Crystal & Case & Method & Remark & Minimum segregation energy over all sites, relative to a substitutional site in bulk HfO2 (negative if bound) [eV] \\
\hline
yttrium replacing Hf at the (100) twin boundary in monoclinic HfO2 & q = -1, boundary area per solute 1.10 nm² & HSE06 & not checked against measurements; no finite-size charge correction & -0.07 \\